formula & symmetry & system & theory & result \\
\hline
La₅As₄Bi(11-20) slab & R-3m, No. 166 & 8.7 Å film & r2SCAN meta-GGA & mean distance to the nearest neighbour 2.975 Å; distance between the film's outermost nuclei 7.290 Å; shortest distance between two atoms 2.932 Å \\
NbCrN & P4/nmm, No. 129 & - & BLYP & density of states within about 0.4 eV of the Fermi level 0.403 states/eV per atom \\